Simulation summary

high-temperature clinopyroxene CrLiSi2O6 | r2SCAN+U | shear modulus: 78.7 GPa | Young's modulus: 198 GPa | Poisson's coefficient ν: 0.26 | volumetric mass density: 3.43 g/cm3 | inverse volume compressibility: 134 GPa | Ranganathan–Ostoja-Starzewski anisotropy index: 0.57
cubic Pd4Cu3LaO12 in Im-3 | r2SCAN+U | N(EF): 0.24 per eV per atom
monoclinic Sn3GaIr2Ca2 in Cm | DFT (r2SCAN) | Ca 3d contribution to N(EF) in states per eV per Ca atom: 0.29 | Ir 5d contribution to N(EF) in states per eV per Ir atom: 0.42 | Ga 4s contribution to N(EF) in states per eV per Ga atom: 0.040 | Ga 4p contribution to N(EF) in states per eV per Ga atom: 0.31 | Sn 5s contribution to N(EF) in states per eV per Sn atom: 0.037 | Sn 5p contribution to N(EF) in states per eV per Sn atom: 0.34
tetragonal GaCoNb4 in P4/mcc | DFT (r2SCAN) | hyperbolic bandwidth: 0.00 eV | interband ε2 averaged over 800–2500 nm: 49
rhombohedral InBiSe2 in R-3m | r2SCAN+rVV10 | plasmonic quality factor −ε1/ε2 at 633 nm: 0.06 | total solar absorptance of an opaque surface: 40 % | visible light transmittance of a 10 nm film: 15 % | hyperbolic bandwidth: 0.00 eV | interband ε2 averaged over 800–2500 nm: 27
tetragonal NiBaN in P4/mmm | DFT (r2SCAN) | interband part of Im ε(ω) at a photon energy of 3 eV: 5.0 | interband part of Im ε(ω) at a photon energy of 5 eV: 3.5
trigonal CsRuP2O8 in P-3 | DFT (r2SCAN) | mean Bader basin volume V_Bader of Cs: 37.3 Å3 | mean Bader basin volume V_Bader of Ru: 9.6 Å3 | mean Bader basin volume V_Bader of P: 2.9 Å3 | mean Bader basin volume V_Bader of O: 15.7 Å3
hexagonal LaSiO3F in P-62c | DFT (r2SCAN) | electric field gradient Vzz at La: 18.8 ×10²¹ V/m² | EFG asymmetry parameter η at the La site: 0.26 | modulus of the lanthanum nuclear quadrupole coupling e²Qq/h: 93.8 MHz | max. NQR freq. (La): 20.0 MHz | electric field gradient Vzz at Si: -4.80 ×10²¹ V/m² | EFG asymmetry parameter η at the Si site: 0.77
C8H16BrCoN4O5 in P21/m | r2SCAN+rVV10 | Bader partial charge averaged over N sites: -0.62 e | Bader partial charge averaged over H sites: 0.21 e | Bader partial charge averaged over Co sites: 1.28 e | Bader partial charge averaged over C sites: 0.30 e | Bader partial charge averaged over O sites: -0.82 e | Bader partial charge averaged over Br sites: -0.49 e
rhombohedral Y8GeSb4Se3 in R-3m, 121Sb Mössbauer resonance | r2SCAN+rVV10 | mean isomer shift δ with respect to InSb: 1.60 mm/s
C4H6CoN14 in P-1 | r2SCAN+rVV10 | VB1–VB2 splitting in the spin channel of the VBM: 0.04 eV
triclinic Nb2Cu3O8 in P-1 | DFT (r2SCAN) | elastic constant C11: 162 GPa | elastic constant C12: 74.4 GPa | elastic constant C13: 73.6 GPa | elastic constant C22: 89.4 GPa | elastic constant C23: 54.0 GPa | elastic constant C33: 142 GPa